With r²SCAN shifted to the HSE06 gap, we obtain for tetragonal Na4PaF10 (P4/m) a long-wavelength index of refraction of 1.49, a high-frequency dielectric constant ε∞ of 2.21, a 589 nm refractive index of 1.51, a static electronic birefringence of 0.116, a birefringence Δn at 589 nm of 0.138 and an Abbe number of 35.
With r²SCAN+rVV10 shifted to the HSE06 gap, we obtain for monoclinic Ga3HfCl7 (Cm) a long-wavelength index of refraction of 2.07, a high-frequency dielectric constant ε∞ of 4.28, a 589 nm refractive index of 2.16, a static electronic birefringence of 0.086, a birefringence Δn at 589 nm of 0.114 and an Abbe number of 15.